We ran PBEsol on the neutral Rh vacancy in Ca2RhZn3 (R-3m, rhombohedral) (24 atoms/cell) and found that its electronic density of states near the Fermi level (within about 0.4 eV) is 0.565 states/eV per atom. We ran HSE06 on the neutral Ca vacancy in AuCaZn3 (C2/c, monoclinic) (30 atoms/cell) and found that its electronic density of states near the Fermi level (within about 0.4 eV) is 0.348 states/eV per atom. When Mn substituting for Ti (site 1 of 4) in Ti5Mo3 (Pmm2) (1 in 20) is calculated with r2SCAN, the electronic density of states near the Fermi level (within about 0.4 eV) is 1.290 states/eV per atom. We ran MS1 on Ir2La5 (C2/c, monoclinic) and found that its electronic density of states near the Fermi level (within about 0.4 eV) is 1.035 states/eV per atom. We ran r2SCAN on Sn substituting for In in Y3Co3In (Cmcm) (1 in 6) and found that its electronic density of states near the Fermi level (within about 0.4 eV) is 0.844 states/eV per atom, its spin polarization around the Fermi energy is -27.96 %, its cell spin magnetic moment is 13.45 μ_B and its maximum spin magnetic moment on a single atom is 1.350 μ_B. When a neutral Si vacancy (site 1 of 3) in Ti13Si3 (Pmm2) (32-atom cell) is calculated with PBEsol, the electronic density of states near the Fermi level (within about 0.4 eV) is 1.080 states/eV per atom. We ran r2SCAN on Co2Mg3Y2 (Cmmm, orthorhombic) and found that its electronic density of states near the Fermi level (within about 0.4 eV) is 0.765 states/eV per atom. When N7Ta3W4 (P-6m2, hexagonal) is calculated with r²SCAN+SOC, the electronic density of states near the Fermi level (within about 0.4 eV) is 0.402 states/eV per atom. We ran GFN1-xTB (tight binding) on a neutral S antisite on the Se site (site 1 of 3) in S5Se3TaW3 (Cm, monoclinic) (24 atoms/cell) and found that its electronic density of states near the Fermi level (within about 0.4 eV) is 0.369 states/eV per atom. When NPtTi2V (Cmmm, orthorhombic) is calculated with rMS-RPBEl (remark: doubtful: the average over energy may be far from the value at the Fermi level itself, and can even change the other way), the electronic density of states near the Fermi level (within about 0.4 eV) is 0.733 states/eV per atom. When Au2Mg2Y (I4/mmm, tetragonal) is calculated with r2SCAN, the electronic density of states near the Fermi level (within about 0.4 eV) is 0.502 states/eV per atom. We ran PBEsol on the neutral Ti vacancy (site 1 of 2) in CrN4Ti3 (Pmmm, orthorhombic) (32 atoms/cell) and found that its electronic density of states near the Fermi level (within about 0.4 eV) is 0.418 states/eV per atom, its spin polarization around the Fermi energy is -1.11 %, its cell spin magnetic moment is 6.942 μ_B and its maximum spin magnetic moment on a single atom is 1.751 μ_B. We ran PBEsol on AlCr3Hf2 (R-3m, rhombohedral) and found that its electronic density of states near the Fermi level (within about 0.4 eV) is 1.085 states/eV per atom. When an Au-on-Mo substitution in γ-CMo (1 of 18 replaced) is calculated with PBEsol, the electronic density of states near the Fermi level (within about 0.4 eV) is 0.289 states/eV per atom. When a neutral Si antisite on the Cu site in BaCuSi (P2_13, cubic) (24 atoms/cell) is calculated with r²SCAN+SOC, the electronic density of states near the Fermi level (within about 0.4 eV) is 0.512 states/eV per atom. We ran optB88-vdW on GaInPd4ScZn (Immm, orthorhombic) and found that its electronic density of states near the Fermi level (within about 0.4 eV) is 0.374 states/eV per atom. When Ge substituting for C (site 3 of 3) in Zr2Ta3C5 (C2/m) (1 in 15) is calculated with r2SCAN, the electronic density of states near the Fermi level (within about 0.4 eV) is 0.273 states/eV per atom. We ran PBEsol on a neutral Ni antisite on the Nb site in Nb2NiSi2 (Immm, orthorhombic) (35 atoms/cell) and found that its electronic density of states near the Fermi level (within about 0.4 eV) is 0.428 states/eV per atom. We ran r2SCAN on ordered LaAl2Sn1.5Si0.5 (Amm2, orthorhombic) and found that its electronic density of states near the Fermi level (within about 0.4 eV) is 0.541 states/eV per atom and its maximum phonon frequency at Γ (simulation cell) is 351.3 cm^-1. We ran PBEsol on the neutral Co vacancy (site 4 of 4) in Co12Hf2P7 (P-6, hexagonal) (42 atoms/cell) and found that its electronic density of states near the Fermi level (within about 0.4 eV) is 0.685 states/eV per atom, its spin polarization around the Fermi energy is -9.60 %, its cell spin magnetic moment is 6.401 μ_B and its maximum spin magnetic moment on a single atom is 0.739 μ_B. We ran HSE12s on a Mo-on-W substitution in Ta3W2 (I4/mmm, tetragonal) (1 of 10 replaced) and found that its electronic density of states near the Fermi level (within about 0.4 eV) is 0.796 states/eV per atom. When a neutral Ir vacancy (8-fold site) in MgIr2Sn2 (Pmmn) (30-atom cell) is calculated with HSE06, the electronic density of states near the Fermi level (within about 0.4 eV) is 0.291 states/eV per atom. When a La-on-Ba substitution in AuBaMg (P-6m2, hexagonal) (1 of 8 replaced) is calculated with vdW-DF3-opt2, the electronic density of states near the Fermi level (within about 0.4 eV) is 0.772 states/eV per atom. We ran HISS on a Zn-on-Au substitution in AgAu2In2Sn (P-4m2, tetragonal) (1 of 8 replaced) and found that its electronic density of states near the Fermi level (within about 0.4 eV) is 0.301 states/eV per atom.